Q: What does HSE06 give for the (001) surface plane of lanthanum chromium sulfide (LaCrS3) (Pnma) (6.5-Å-thick slab)?
A: The ionization potential (IP) is 5.21 eV.

Q: What does HSEsol give for the (010) surface of Sr2UCu2S5 (C2/m) (3.9 Å film)?
A: The ionization potential (IP) is 4.96 eV.

Task: estimate the r2SCAN result for a two-dimensional (2D) nanosheet of CaTlTeI (remark: doubtful).
Answer: ionization potential (IP) 6.25 eV

Task: estimate the MS0 result for Ga3PAs2(100) surface (C2) (17.8-Å-thick slab).
Answer: ionization potential (IP) 5.20 eV

Task: estimate the HSE06 result for the (100) surface of Ge2Si (P21) (11.7 Å film, hydrogen-capped).
Answer: ionization potential (IP) 5.24 eV

Q: What does sX-LDA give for the (11-20) surface plane of magnesium lead selenide (MgPbSe2) (R3m) (8.0-Å-thick slab)?
A: The ionization potential (IP) is 5.24 eV.

Q: What does PBEsol give for Cd2HgSe2Te(010) surface (Cm) (6.6-Å-thick slab)?
A: The ionization potential (IP) is 5.37 eV.

Q: What does HSE03 give for the (11-20) surface plane of magnesium mercury zinc selenide (Mg2HgZn2Se5) (R3m) (8.3-Å-thick slab)?
A: The ionization potential (IP) is 6.21 eV.